DFT results

surface reaction CH₃CH(CH₃)OH* → CH₃C(CH₃)OH* + H* over Ir(111) at a Me-amd coverage of 2.5 per nm², 1.61 nm² cell, Me-amd: N,N'-dimethylacetamidinate
functional: RPBE//rev-vdW-DF2
remark: the reactant is unbound in this method, so this means little
transition-state energy relative to the adsorbed reactant: 1.59 eV

the reaction CH3OH* → CH2OH* + H* on Ru(0001) precovered with 5.9 C2H5 per nm², 1.02 nm² cell
functional: rev-vdW-DF2
remark: this method missed its lab check on clean surfaces' barriers; the barrier may be too high, as the path starts above the reactants' lowest state
transition-state energy relative to the adsorbed reactant: 1.17 eV
ETS − E(separately adsorbed products): 0.96 eV
apparent activation energy relative to the gas-phase reactant: 0.85 eV

reaction Mo(C6H6)(CO)3* → Mo(cyclo[CCHCHCHCHCH])(CO)3* + H* on Mo(110) precovered with 11.4 H per nm², surface cell area 1.75 nm²
functional: rev-vdW-DF2
remark: this method missed its lab check on clean surfaces' barriers; the barrier may be too high, as the path starts above the reactants' lowest state
transition-state energy relative to the adsorbed reactant: 2.34 eV
apparent activation energy relative to the gas-phase reactant: -2.19 eV

reaction Rh(acac)(cod)* → Rh(cod)* + acac* on Rh(111) precovered with 7.6 O per nm², 1.57 nm² cell, acac: acetylacetonate, cod: 1,5-cyclooctadiene
functional: optB88-vdW//rev-vdW-DF2
remark: the same calculation in rev-vdW-DF2 missed its lab check on clean surfaces' barriers; the layer rearranges into a higher form than its reference, and a lower one may exist; the layer has a lower arrangement that the search missed; the search may have missed a lower arrangement of the layer
transition-state energy relative to the adsorbed reactant: 1.05 eV